Computed values

crystal  space group  system  expt.  functional  remark  result
H interstitial at the a-SiO2/a-InGaZnO4 interface, structural model 2  -  5.0 Å into the amorphous SiO2 from interface 2, bonded to 1 O at charge +1, bonded to 1 Si at charge -1  -  HSE06  one site in one model; one charge is only metastable; this method missed its lab check  +1/-1 trap level above the valence band edge of amorphous SiO2 4.55 eV; EC − Et (+1/-1, a-SiO2) 2.92 eV
Pd  #225  in tension along [110], other stresses relaxed  -  r²SCAN  a lower, probably false magnetic state was set aside; run without spin, though a magnetic state lies lower at the highest stress  strain perpendicular to both the pulling direction and [001] at 1% axial extension 0.0 %; strain perpendicular to both the pulling direction and [001] at 2.5% axial extension 0.1 %; strain perpendicular to both the pulling direction and [001] at 3.8% axial extension 0.4 %; strain perpendicular to both the pulling direction and [001] at 4.4% axial extension 0.6 %; strain perpendicular to both the pulling direction and [001] at 5% axial extension 0.9 %; strain perpendicular to both the pulling direction and [001] at 7.5% axial extension 1.4 %
amorphous InGaZnO4 with a low mass density of 4.75 g cm⁻³  -  O atom (neighbours In at 2.13 Å (which has 4 O), In at 2.13 Å (5 O), Zn at 2.17 Å (4 O), In at 2.27 Å (5 O); 2.28 Å from the defect) at an O vacancy (charge +2; the missing O was bonded to 3 In and 1 Ga; nearest metals In at 2.4 Å, In at 2.6 Å, Ga at 2.7 Å, In at 3.0 Å and Zn at 3.6 Å)  -  r²SCAN  such values missed their lab check; a learned potential made the glass; the structure isn't a minimum in HSE06; includes a lasting rearrangement of the glass  C_Q(¹⁷O) 2.61 MHz; asymmetry parameter of the nuclear quadrupole interaction 0.74
vacancy-compensated Ca-doped Pca2₁ HfO2, Ca on 3.12% of cation sites and vacancies on 1.56% of O sites  -  (001) film at +1% biaxial strain, one quasi-random Hf31CaO63 cell, lowest unconstrained path found for polarization reversal in 32 formula units  -  PBEsol  not checked against measurements; the path passes a structure below both polar states  transition-state energy for polarization switching, relative to the initial polar state 22.6 meV per formula unit
gas-phase reaction RuO4 + SiCl(OSiH3)3 → RuO3(OSi(OSiH3)3)Cl  -  second reactant: a molecular model of a chloride; surface modeled: silica  -  transition-state theory with Eckart tunneling on ωB97M-V//ωB97X-D3(BJ)  not checked against measurements  decadic logarithm of the fraction of reactive collisions in the infinite-pressure limit at 100 °C -25.3; decadic logarithm of the fraction of reactive collisions in the infinite-pressure limit at 200 °C -21.3; decadic logarithm of the fraction of reactive collisions in the infinite-pressure limit at 300 °C -18.7; decadic logarithm of the fraction of reactive collisions in the infinite-pressure limit at 400 °C -16.8
wurtzite Al0.75Sc0.25N:C,O (2.08% C and 2.08% O on an anion-site basis)  -  stress-free, one quasi-random Al36Sc12CN46O cell, single domain  -  r²SCAN+rVV10  not checked against measurements  piezoelectric tensor element e33 2.39 C/m2; piezoelectric tensor element e31 -0.75 C/m2; piezoelectric tensor element e15 -0.26 C/m2; e31,f -2.01 C/m2
gas-phase dissociative electron attachment e⁻ + MgCl(SMe) → Mg(SMe)⁻ + Cl  -  -  -  r²SCAN-D4//ωB97X-D3(BJ)  not checked against measurements  thermodynamic threshold (T = 0 K) 3.49 eV
gas-phase dissociative electron attachment e⁻ + InH2(NHtBu) → InH2 + NHtBu⁻  -  -  -  B2GP-PLYP-D3(BJ)//ωB97X-D3(BJ)  not checked against measurements  thermodynamic threshold (T = 0 K) 2.36 eV
Bi adatom on free-standing 1H-WS2 monolayer with a WS_6 vacancy, one W removed with all six nearest S  -  where it lands  -  r²SCAN+rVV10  -  Bi Bader charge -0.27 e; μ_Bi (Hirshfeld) 0.02 μB; total spin moment M_tot 1 μB; shortest Bi-W distance 3.00 Å
gas-phase dissociative electron attachment e⁻ + ZrCp2Me → ZrCpMe⁻ + Cp  -  -  -  ωB97M-V//ωB97X-D3(BJ)  not checked against measurements; a ground state's spin is unsure  thermodynamic threshold (T = 0 K) 4.39 eV
amorphous In-Ga-Zn oxide (In:Ga:Zn = 5:1:3)  -  O atom (bonded to 3 In and 1 Zn; 2.88 Å from the defect) at interstitial H (charge +1; as a hydroxyl; nearest metals In at 2.5 Å, In at 2.6 Å, In at 2.7 Å, In at 2.7 Å and In at 3.0 Å)  -  r²SCAN  not checked against measurements; a learned potential made the glass; without the cell's charged background, about 0.2 eV higher per unit of positive charge; with the core hole its sign may differ  initial-state O 1s binding energy relative to the average for oxygen in the defect-free film 0.19 eV; initial-state O 1s core-level binding energy shift relative to the same atom in the defect-free structure 0.06 eV
pristine Pt(111)  -  reaction [C4H9S]* + HfCl4 → Cl* + [C4H9S]HfCl3 at a full inhibitor layer of butanethiol (bound by BuSH → C4H9S* + ½ H2; 5.4 per nm²), 1.67 nm² cell, gas at 10 Pa  -  transition-state theory on rev-vdW-DF2//r²SCAN+rVV10  not checked against measurements; from a constrained structure, not a true saddle; the products lie above the transition state; the separated products may be too high; with estimated vibrations  log10 of the net turnover frequency in s⁻¹ at 150 °C, neglecting competing reactions -20.6; log10 of the net turnover frequency in s⁻¹ at 250 °C, neglecting competing reactions -16.7; log10 of the net turnover frequency in s⁻¹ at 350 °C, neglecting competing reactions -14.1
aniline adsorbed on GaN(0001), with NH2 on three in four of the top Ga atoms and NH3 on the rest  -  coverage 0.95 per nm², intact  -  r²SCAN+rVV10  not checked against measurements; the slab has an unscreened polarization field  adsorption energy, defined as E(adsorbate/surface) − E(surface) − E(free adsorbate) -0.67 eV
a-In2O3  -  O atom (bonded to 3 In; 3.07 Å from the defect) (the higher in coupling of 2 such) at an O vacancy holding one H (charge +1; as H on metal; the missing O was bonded to 4 In; nearest metals In at 1.9 Å, In at 2.2 Å, In at 2.3 Å, In at 2.5 Å and In at 3.7 Å)  -  r²SCAN  such values missed their lab check; a learned potential made the glass  C_Q(¹⁷O) 5.49 MHz; asymmetry parameter of the nuclear quadrupole interaction 0.53
LuPdSn  P-62m  -  a = 7.513, c = 3.783 Å (Fe2P type)  r²SCAN  -  a 7.511 Å; unit cell dimension c 3.830 Å
RuO(tmm) adsorbed on Ru(10-15)  -  tmm: trimethylenemethane  -  optB88-vdW//rev-vdW-DF2  the same calculation in rev-vdW-DF2 missed its lab check  formation energy relative to Ru(s), CH4(g), H2O(g) and H2(g) 1.63 eV